DFT results

Within PET-OMat-S (machine-learned potential), tetragonal Hg4CdSe4Te (I-4m2, No. 119) is found to have a stiffness matrix element C44 of 20.84 GPa, a Hill-averaged Poisson ratio of 0.338, a longitudinal wave speed cL in a polycrystal of 2.877 km/s, a polycrystalline transverse sound velocity of 1.422 km/s and a θD^el of 150.0 K.

Within HISS, the (100) facet of orthorhombic Li2RbF3 (Immm, No. 71) (3.8 Å slab) is found to have a computed bandgap of 8.43 eV.

rhombohedral Ni4PdCo2 (R-3m, No. 166) was studied in DFT-LDA, where its D(E) averaged from about 0.2 eV below to about 0.2 eV above EF equals 1.359 states/eV per atom, its spin polarization around the Fermi energy equals -74.09 % and its maximum atom-resolved spin moment equals 1.710 μB.

hexagonal ZnAuTi4C2 (P-6m2, No. 187) was studied in HSE06 hybrid DFT, where its D(E) averaged from about 0.4 eV below to about 0.4 eV above EF equals 0.469 states/eV per atom.

Within PET-OMat-S (machine-learned potential), cubic RhYSb (F-43m, No. 216) is found to have a Voigt–Reuss–Hill shear modulus of 31.44 GPa, a modulus of elasticity (Hill average) of 85.08 GPa, a stiffness matrix element C11 of 154.0 GPa, a stiffness matrix element C12 of 67.87 GPa, a stiffness matrix element C44 of 25.42 GPa and a Hill-averaged Poisson ratio of 0.353.

Within r²SCAN+D3(BJ), vanadium at the Ta position in monoclinic PdTa2S6 (C2/m, No. 12) (16.7% V substitution) is found to have a lattice parameter a of 11.82 angstrom, a length of lattice vector b of 3.243 angstrom, a lattice parameter c of 9.918 angstrom, an average bond length at the dopant site (7 nearest neighbors) of 2.422 angstrom and an atomic volume change ΔΩ/Ω0 of -1.533 %.

Within PET-OMAD-S (machine-learned potential), cubic W3Nb (Fm-3m, No. 225) is found to have a ΔHf of -0.04 eV per atom.

The (0001) facet of hexagonal Ti3AsSe3 (P63/m, No. 176) (8.8 Å slab) was studied in TM, where its D(E) averaged from about 0.2 eV below to about 0.2 eV above EF equals 1.083 states/eV per atom.

Bi substituting for Te (next to 4 Ag and 2 Sb) in Ag3SbTe4 (C2/m) (1 in 12) was studied in PET-MAD-S 1.6 (machine-learned potential), where its substitution energy equals 0.34 eV.

Within DFT (PBEsol), a neutral vacant Cu site (site 2 of 3) in orthorhombic Cu2GeTe3 (Fdd2, No. 43) (24 atoms/cell) is found to have a D(E) averaged from about 0.4 eV below to about 0.4 eV above EF of 0.317 states/eV per atom.

Within r²SCAN+D3(BJ), Nb at the Ru position in tetragonal Ru2SrBaO6 (I-42m, No. 121) (1 in every 6 substituted) is found to have a substitution energy of -6.72 eV.

A neutral vacant Ba site in orthorhombic ZnBaCl4 (Pbcn, No. 60) (24 atoms/cell) was studied in r2SCAN meta-GGA, where its total spin magnetic moment of the cell equals 2 μB and its maximum atom-resolved spin moment equals 0.243 μB.

Substitutional W in fcc Ni (3.7% W substitution) was studied in r2SCAN meta-GGA, where its D(E) averaged from about 0.4 eV below to about 0.4 eV above EF equals 1.124 states/eV per atom, its spin polarization around the Fermi energy equals -67.89 %, its total spin magnetic moment of the cell equals 16.45 μB and its maximum atom-resolved spin moment equals 0.852 μB.

The (100) facet of tetragonal RuTa4 (I4/m, No. 87) (10.8 Å slab) was studied in r²SCAN+D3(BJ), where its D(E) averaged from about 0.2 eV below to about 0.2 eV above EF equals 0.658 states/eV per atom.

tetragonal AlIn3Y12 (P4/mmm, No. 123) was studied in r2SCAN meta-GGA, where its D(E) averaged from about 0.4 eV below to about 0.4 eV above EF equals 1.177 states/eV per atom.

The (110) facet of tetragonal Ru3Nb2Ti (P4/mmm, No. 123) (6.4 Å slab) was studied in HSE06 hybrid DFT (remark: doubtful: it includes the strain energy of another functional's geometry), where its surface energy γ equals 2.49 J/m^2.

The (010) surface of Sr4Ca3Au2 (C2/m) (6.2 Å film) was studied in DFT (PBEsol), where its surface energy γ equals 0.53 J/m^2.

Within r²SCAN+D3(BJ), a two-dimensional crystal of monoclinic Sn4GeSSe9 (Cm, No. 8) (1-layer-thick film) is found to have a cleavage energy of 0.31 J/m^2.

Ir at the Co position (site 2 of 3) in tetragonal Al7Cu2Co5 (P4/mmm, No. 123) (20% Ir substitution) was studied in HSE06 hybrid DFT (remark: doubtful: the cells may be in different spin or electronic states, so their differences needn't come from the stated change), where its D(E) averaged from about 0.4 eV below to about 0.4 eV above EF equals 0.224 states/eV per atom.

rhombohedral Pd6Te5S (R32, No. 155) was studied in DFT-LDA (remark: doubtful: it includes the strain energy of another functional's geometry), where its ΔHf equals -0.33 eV per atom.

Within vdW-DF3-opt1, Cd substituting for Al (site 2 of 3) in La2PtCu3Al4 (P-4m2) (1 in 16) is found to have a D(E) averaged from about 0.4 eV below to about 0.4 eV above EF of 0.664 states/eV per atom.

Within r2SCAN meta-GGA, rhombohedral Bi2Sb2Te3 (R-3m, No. 166) is found to have a volume per atom of 34.4 Å³ per atom.

Within r2SCAN meta-GGA, the (100) surface of Pd2CuAl (I4/mmm) (8.0 Å film) is found to have a computed bandgap of 0.00 eV.

Within LMBJ, a neutral vacant N site (site 3 of 6) in orthorhombic AlIn3Sc4N8 (Pmm2, No. 25) (32 atoms/cell) (remark: doubtful) is found to have a total spin magnetic moment of the cell of 0.378 μB and a maximum atom-resolved spin moment of 0.077 μB.

Within HSE06 hybrid DFT, a sheet of SnTeS4 is found to have an E_vac − E_VBM of 6.40 eV.

Within r2SCAN meta-GGA, the (110) facet of monoclinic Hf5CN4 (C2/m, No. 12) (9.1 Å slab) is found to have a surface energy γ of 2.79 J/m^2.

Within vdW-DF-C09, Ga at the Pb position (site 2 of 2) in rhombohedral Pb2IrLiO6 (R3, No. 146) (1 in every 8 substituted) is found to have a D(E) averaged from about 0.4 eV below to about 0.4 eV above EF of 0.382 states/eV per atom.

Within HSE06 hybrid DFT, Pd at the Pt position in rhombohedral PtN2O2 (R-3m, No. 166) (1 in every 7 substituted) is found to have a computed largest spacing between adjacent energy levels near the Fermi level of 2.685 eV and a computed energy of the lowest unoccupied state relative to the highest occupied state of 2.685 eV.

The (010) surface of Sc2Ga3AlN6 (Cmmm) (6.4 Å film) was studied in HSE06 hybrid DFT, where its computed bandgap equals 1.12 eV.

Within r2SCAN meta-GGA, the (100) facet of TlSe-type GaInTe2 (16.5 Å slab) is found to have an avg. NN distance rNN of 2.832 angstrom, a vertical distance between the film's topmost and bottommost nuclei of 15.61 angstrom and a min. internuclear distance of 2.617 angstrom.

Pb at the Sn position in trigonal SnTaS3Se (P3m1, No. 156) (1 in every 4 substituted) was studied in rVV10, where its D(E) averaged from about 0.4 eV below to about 0.4 eV above EF equals 0.347 states/eV per atom.

monoclinic Rh4Co3FeAs8 (Cm, No. 8) was studied in PET-OMat-S (machine-learned potential), where its volume per atom equals 14.8 Å³ per atom.